Simulation summary

r2SCAN ΔSCF on r2SCAN+rVV10 geometries predicts that a surface Mo atom (bonded to O and 10 Mo, and to Cl of the adsorbate; 1.1 Å below the adsorbate-free surface's top heavy atom; one of 2 alike) beside intact adsorbed MoCl5 on Mo(110), with half a layer of O in threefold hollows (2×1) (coverage 0.89 per nm²) (remark: its lab check passed, but had no case like this; partly dissociated, with a bond stretched by over 18%; at best metastable, as a reacted form is lower) has a binding energy of the Mo 3d5/2 photoemission line (zero at the Fermi level, calibrated using one measured line) of 228.15 eV, a binding energy offset of the molybdenum 3d5/2 photoemission peak from the substrate's own peak of 0.25 eV, a Mo 3d5/2 CLS in the initial-state approximation, relative to the substrate peak of 0.40 eV and a screening component of the substrate-referenced molybdenum 3d5/2 binding-energy shift of -0.15 eV.